Computed values

compound; symmetry; case; functional; remark; result
α-Al2O3; -; Zn-Ge pair (Zn_Al–Ge_Al), charge +1, spin 1/2, about C1 symmetry, nucleus: O with 4 Al at 1.86 to 1.98 Å, 4.62 Å from the atom with the most spin; PBEsol on HSE06 geometries; -; "isotropic hyperfine interaction with the oxygen-17 nucleus -2.52 MHz; ¹⁷O anisotropic hfi parameter (A∥ − a)/2 -6.12 MHz; ¹⁷O quadrupolar coupling constant C_Q 1.71 MHz; integrated spin magnetization in the atom's Voronoi volume 0.038 electrons"
monoclinic ZrO2; P21/c; Sc on Zr's site next to Ta on Zr's site, charge -1, spin 1/2, about C1 symmetry, nucleus: O with 1 Ta at 2.02 Å and 2 Zr at 2.09 to 2.15 Å, 2.02 Å from the atom with the most spin; HSE06; -; "isotropic hyperfine interaction with the oxygen-17 nucleus 4.33 MHz; ¹⁷O anisotropic hfi parameter (A∥ − a)/2 -2.71 MHz; ¹⁷O quadrupolar coupling constant C_Q -1.54 MHz; quadrupolar asymmetry parameter η_Q 0.81; integrated spin magnetization in the atom's Voronoi volume 0.030 electrons; PAW-sphere s spin population of the atom -0.001 electrons"
monoclinic HfO2; -; W-Mg pair (W_Hf–Mg_Hf), charge +1, spin 1/2, about C1 symmetry, nucleus: O with 1 Mg at 2.16 Å and 2 Hf at 2.17 to 2.24 Å, with the most spin; r2SCAN on HSE06 geometries; "this charge is never the stable one; in a test radical the isotropic part was over 25% off the all-electron value"; "isotropic hyperfine interaction with the oxygen-17 nucleus -92.0 MHz; ¹⁷O anisotropic hfi parameter (A∥ − a)/2 -118 MHz"